{"compound": "rhombohedral Sr₂MgRhO₆", "space_group": "R-3, #148", "method": "rSCAN", "remark": "doubtful: a missing or small moment may come from starting with too little spin, or none", "mean density of states in a window of roughly ±0.2 eV centred on E_F [states/eV per atom]": 0.745}